Simulation summary

When the (101) surface of TiO2 (P42/mnm) (rutile-type structure, 17.4 Å slab, cut between atomic planes 0.97 Å apart, with O outermost on both sides, reconstructed in a cell of 5.46 × 9.19 Å, for the O atom 2.32 Å below the outermost atom) is calculated with r²SCAN (remark: may depend on the slab's thickness), the Bader charge is -1.19 e and the shortest O-Ti distance is 1.842 Å.

When a (210)-oriented surface of magnesium monoxide (Fm-3m) (15.9 Å thick slab, stepped cleavage, 4.20 × 9.38 Å surface cell, Mg atom 0.10 Å below the topmost atom) is calculated with r²SCAN, the Bader charge is 1.67 e and the shortest Mg-O distance is 1.987 Å.

We ran r²SCAN on a (100)-oriented surface of disilicon dinitride oxide (Cmc2_1) (sinoite structure, axes c < b < a, 17.8 Å slab, a cut that shares one atomic plane's atoms between the two sides, with O outermost on both sides, reconstructed in a cell of 7.33 × 7.33 Å at 97°, on one of the slab's two faces, for the Si atom 1.10 Å below the outermost atom) (remark: may depend on the slab's thickness; the clean faces are a reconstruction, which may need heat to form; the slab may have begun to change phase, so it may depend on the thickness) and found that its Bader charge is 3.09 e and its shortest Si-O distance is 1.707 Å.